First-principles data

When orthorhombic TlHgCl3 [#62] is calculated with r2SCAN and r2SCAN+rVV10, the electronic permittivity is 4.26, the ionic permittivity is 12.5, the refractive index is 2.06, the birefringence is 0.105, the reflectance below the gap is 0.120 and the electronic polarisability is 16.6 Å³ per formula unit.
When rhombohedral Ba2SrWO6 [#148] is calculated with HSE06, the electronic permittivity is 3.91, the refractive index is 1.98, the birefringence is 0.010, the reflectance below the gap is 0.108 and the electronic polarisability is 18.6 Å³ per formula unit.
When tetragonal YCuOSe [#129] is calculated with r2SCAN, the electronic permittivity is 7.00, the ionic permittivity is 12.0, the refractive index is 2.65, the birefringence is 0.206, the reflectance below the gap is 0.204 and the electronic polarisability is 10.4 Å³ per formula unit.
We ran HSE06 on monoclinic ScAs3O9 [#9] and found that its electronic permittivity is 2.85, its refractive index is 1.69, its birefringence is 0.027, its reflectance below the gap is 0.066 and its electronic polarisability is 17.5 Å³ per formula unit.
When pyrochlore Yb2Ru2O7 is calculated with HSE06, the electronic permittivity is 6.20, the refractive index is 2.49, the birefringence is 0.000, the reflectance below the gap is 0.182 and the electronic polarisability is 19.4 Å³ per formula unit.
When ZrW2O8 [P-3m1] is calculated with r2SCAN and r2SCAN+rVV10, the electronic permittivity is 3.72, the ionic permittivity is 6.57, the refractive index is 1.93, the birefringence is 0.133, the reflectance below the gap is 0.101 and the electronic polarisability is 18.9 Å³ per formula unit.
When SrAl2(P2O7)2 [P-1] is calculated with r2SCAN, the electronic permittivity is 2.64, the ionic permittivity is 6.21, the refractive index is 1.63, the birefringence is 0.030, the reflectance below the gap is 0.057 and the electronic polarisability is 20.2 Å³ per formula unit.
When monoclinic CuAl5Se8 [#5] is calculated with HSE06, the electronic permittivity is 5.69, the refractive index is 2.39, the birefringence is 0.015, the reflectance below the gap is 0.167 and the electronic polarisability is 48.7 Å³ per formula unit.
When NaAlSiO4 [P213] is calculated with HSE06, the electronic permittivity is 2.18, the refractive index is 1.48, the birefringence is 0.000, the reflectance below the gap is 0.037 and the electronic polarisability is 6.64 Å³ per formula unit. Measurements on NaAlSiO4 (nepheline, P63) find a refractive index of 1.537 (at 589 nm) and a size of the birefringence of 0.004.
We ran r2SCAN+rVV10 and HSE06 on Nb3Cl8 [P-3m1] and found that its electronic permittivity is 5.82, its ionic permittivity is 1.99, its refractive index is 2.41, its birefringence is 0.769, its reflectance below the gap is 0.171 and its electronic polarisability is 35.5 Å³ per formula unit.
We ran r2SCAN on monoclinic CuSi2P3 [#9] and found that its electronic permittivity is 12.7, its ionic permittivity is 1.38, its refractive index is 3.56, its birefringence is 0.138, its reflectance below the gap is 0.315 and its electronic polarisability is 20.3 Å³ per formula unit.
We ran r2SCAN on LuWO4Cl [P-1] and found that its electronic permittivity is 3.46, its ionic permittivity is 4.95, its refractive index is 1.86, its birefringence is 0.065, its reflectance below the gap is 0.090 and its electronic polarisability is 12.7 Å³ per formula unit.
When rhombohedral NiSc2TiO6 [#146] is calculated with HSE06, the electronic permittivity is 4.59, the refractive index is 2.14, the birefringence is 0.049, the reflectance below the gap is 0.132 and the electronic polarisability is 14.1 Å³ per formula unit.
When ottemannite Sn2S3 is calculated with r2SCAN and r2SCAN+rVV10, the electronic permittivity is 8.62, the ionic permittivity is 10.4, the refractive index is 2.94, the birefringence is 0.070, the reflectance below the gap is 0.242 and the electronic polarisability is 20.3 Å³ per formula unit.
We ran HSE06 on double perovskite Ca2AlTaO6 and found that its electronic permittivity is 3.81, its refractive index is 1.95, its birefringence is 0.012, its reflectance below the gap is 0.104 and its electronic polarisability is 12.8 Å³ per formula unit.
We ran r2SCAN and HSE06 on orthorhombic BaCu(PO4)F [#19] and found that its electronic permittivity is 2.97, its ionic permittivity is 7.42, its refractive index is 1.72, its birefringence is 0.055, its reflectance below the gap is 0.071 and its electronic polarisability is 9.86 Å³ per formula unit.
When SnP2Se6 [R3] is calculated with HSE06, the electronic permittivity is 7.57, the refractive index is 2.75, the birefringence is 0.509, the reflectance below the gap is 0.218 and the electronic polarisability is 38.4 Å³ per formula unit.
When tetragonal Sr3BN3 [#123] is calculated with r2SCAN, the electronic permittivity is 5.11, the ionic permittivity is 14.3, the refractive index is 2.26, the birefringence is 0.495, the reflectance below the gap is 0.149 and the electronic polarisability is 17.0 Å³ per formula unit.
When tetragonal Sr2NbVO6 [#87] is calculated with HSE06, the electronic permittivity is 4.89, the refractive index is 2.21, the birefringence is 0.013, the reflectance below the gap is 0.142 and the electronic polarisability is 16.8 Å³ per formula unit.
We ran HSE06 on monoclinic LaAg2O4 [#15] and found that its electronic permittivity is 6.88, its refractive index is 2.62, its birefringence is 0.428, its reflectance below the gap is 0.201 and its electronic polarisability is 15.3 Å³ per formula unit.
When trigonal Ba3P6O6N8 [#147] is calculated with HSE06, the electronic permittivity is 3.46, the refractive index is 1.86, the birefringence is 0.057, the reflectance below the gap is 0.091 and the electronic polarisability is 32.5 Å³ per formula unit.
When monoclinic SrFeF5 [#14] is calculated with HSE06, the electronic permittivity is 2.36, the refractive index is 1.54, the birefringence is 0.038, the reflectance below the gap is 0.045 and the electronic polarisability is 7.00 Å³ per formula unit.
We ran r2SCAN on Ca2TaN3 [Cmc21] and found that its electronic permittivity is 5.01, its ionic permittivity is 5.50, its refractive index is 2.24, its birefringence is 0.058, its reflectance below the gap is 0.146 and its electronic polarisability is 13.3 Å³ per formula unit.
When Ag2TeSeS2 [Cc] is calculated with HSE06, the electronic permittivity is 8.35, the refractive index is 2.89, the birefringence is 0.192, the reflectance below the gap is 0.236 and the electronic polarisability is 23.9 Å³ per formula unit.